Calculated properties

r2SCAN gives the (001) surface of Pd2SiGe (space group P21) (21.4 Å film) an electronic density of states near the Fermi level (within about 0.2 eV) of 0.341 states/eV per atom.
PBE predicts that monoclinic Al$_{3}$Ag$_{2}$(001) surface (space group C2/m, monoclinic) (10.0 Å film) has an electronic density of states near the Fermi level (within about 0.2 eV) of 0.405 states/eV per atom.
PBEsol predicts that the (001) surface of rock-salt TiN (space group Fm-3m) (4.2 Å film) has an electronic density of states near the Fermi level (within about 0.2 eV) of 0.539 states/eV per atom.
r2SCAN gives a nanosheet of 3R-niobium(IV) selenide (1 layer) an electronic density of states near the Fermi level (within about 0.2 eV) of 0.865 states/eV per atom.
LDA gives trigonal TaTiHfN$_{3}$ (space group P3m1, trigonal) an electronic density of states near the Fermi level (within about 0.2 eV) of 0.371 states/eV per atom.
PBE predicts that the (0001) surface of C40 NbSi2 (space group P6422) (13.2 Å film) has an electronic density of states near the Fermi level (within about 0.2 eV) of 0.692 states/eV per atom.
r2SCAN+SOC predicts that trigonal MoTiN$_{2}$(10$\bar{1}$0) surface (space group P$\bar{3}$m1, trigonal) (12.3 Å film) has an electronic density of states near the Fermi level (within about 0.2 eV) of 0.351 states/eV per atom.
r2SCAN gives cubic Cd$_{3}$Ca(111) surface (space group Pm$\bar{3}$m, cubic) (7.9 Å film) an electronic density of states near the Fermi level (within about 0.2 eV) of 0.498 states/eV per atom.
r2SCAN gives VFe (space group Pm-3m) (remark: doubtful) an electronic density of states near the Fermi level (within about 0.2 eV) of 0.854 states/eV per atom, a mean Fermi velocity ⟨v$_{F}$⟩ of 3.792 10⁵ m/s, a spin polarization near the Fermi level of 50.98 % and a maximum atom-resolved spin moment of 1.910 μB. In experiments on it, the ordered moment is 0.91 μB (for Fe, ordered alloy, average Fe moment).
PBE predicts that a (100)-oriented slab of FeCeSi (about 8 Å thick (on the ordered crystal's own axes)) (remark: doubtful: the average over energy may be far from the value at the Fermi level itself, and can even change the other way) has an electronic density of states near the Fermi level (within about 0.2 eV) of 1.234 states/eV per atom.
PBEsol predicts that AlBSb2 (space group R3m) has an electronic density of states near the Fermi level (within about 0.2 eV) of 0.078 states/eV per atom.
PBEsol predicts that hexagonal PbTaSe$_{2}$(11$\bar{2}$0) surface (space group P$\bar{6}$m2, hexagonal) (3.4 Å film) (remark: doubtful) has an electronic density of states near the Fermi level (within about 0.2 eV) of 0.607 states/eV per atom.
PBE predicts that Ti$_{2}$CSn MAX phase has an electronic density of states near the Fermi level (within about 0.2 eV) of 0.475 states/eV per atom.
PBEsol predicts that monoclinic Ga$_{4}$Ni$_{3}$ (space group C2/m, monoclinic) has an electronic density of states near the Fermi level (within about 0.2 eV) of 0.460 states/eV per atom.
LDA predicts that the (001) surface of CuSe2 (space group Pa-3) (12.1 Å film) has an electronic density of states near the Fermi level (within about 0.2 eV) of 0.561 states/eV per atom.
optB86b-vdW gives a nanosheet of vulcanite copper(II) telluride (space group Pmmn, orthorhombic) (1 layer) an electronic density of states near the Fermi level (within about 0.2 eV) of 0.344 states/eV per atom.
optB88-vdW predicts that tetragonal tungsten silicide (space group I4/mmm, tetragonal) has an electronic density of states near the Fermi level (within about 0.2 eV) of 0.087 states/eV per atom.
PBEsol predicts that a nanosheet of monoclinic SnTiS$_{4}$ (space group P2/m, monoclinic) (2 layers) (remark: doubtful) has an electronic density of states near the Fermi level (within about 0.2 eV) of 0.156 states/eV per atom.
PBE gives the (111) surface of NaTl-type LiZn (space group Fd-3m) (7.0 Å film) (remark: doubtful) an electronic density of states near the Fermi level (within about 0.2 eV) of 0.342 states/eV per atom.
PBEsol gives the (10-11) surface of LaCu2 (space group P6/mmm) (7.9 Å film) an electronic density of states near the Fermi level (within about 0.2 eV) of 0.808 states/eV per atom.
PW91 predicts that a (110)-oriented slab of tantalum monocarbide (TaC) (about 8 Å thick, with Zr for the outermost Ta) has an electronic density of states near the Fermi level (within about 0.2 eV) of 0.257 states/eV per atom.
PBEsol predicts that a (110)-oriented slab of lanthanum carbide (LaC$_{2}$) (about 14 Å thick) has an electronic density of states near the Fermi level (within about 0.2 eV) of 0.316 states/eV per atom.
PBEsol predicts that a (11-20) film of Ti (about 7 Å thick, with Ni for the outermost Ti) has an electronic density of states near the Fermi level (within about 0.2 eV) of 0.996 states/eV per atom.
LDA gives a sheet of FeS (space group P4/nmm) (1 layer) an electronic density of states near the Fermi level (within about 0.2 eV) of 0.515 states/eV per atom.
r2SCAN gives tetragonal TaVC$_{2}$(110) surface (space group P4/mmm, tetragonal) (8.7 Å film) an electronic density of states near the Fermi level (within about 0.2 eV) of 0.552 states/eV per atom.
AM05 gives orthorhombic Co$_{2}$Fe$_{3}$Ti(100) surface (space group Cmmm, orthorhombic) (4.0 Å film) (remark: doubtful) an electronic density of states near the Fermi level (within about 0.2 eV) of 1.018 states/eV per atom, a spin polarization near the Fermi level of -46.36 % and a maximum atom-resolved spin moment of 2.555 μB.
PBEsol gives orthorhombic WTi (space group Cmmm, orthorhombic) an electronic density of states near the Fermi level (within about 0.2 eV) of 1.355 states/eV per atom and a mean Fermi velocity ⟨v$_{F}$⟩ of 4.166 10⁵ m/s.
PBEsol predicts that trigonal Al$_{3}$CuAg(11$\bar{2}$0) surface (space group P3m1, trigonal) (6.3 Å film) (remark: doubtful) has an electronic density of states near the Fermi level (within about 0.2 eV) of 0.280 states/eV per atom.
PBE predicts that the (10-11) surface of 3R-CaSi2 (space group R-3m) (9.7 Å film) has an electronic density of states near the Fermi level (within about 0.2 eV) of 0.538 states/eV per atom.
PBE gives orthorhombic AlCuTi$_{2}$(110) surface (space group Pmmm, orthorhombic) (9.3 Å film) an electronic density of states near the Fermi level (within about 0.2 eV) of 1.175 states/eV per atom.
PBE predicts that β-cobalt monoaluminide(110) surface (18.1 Å film) has an electronic density of states near the Fermi level (within about 0.2 eV) of 0.498 states/eV per atom.
LDA gives a nanosheet of orthorhombic titanium(III) oxybromide (TiOBr) (space group Pmmn, orthorhombic) (1 layer) an electronic density of states near the Fermi level (within about 0.2 eV) of 0.470 states/eV per atom.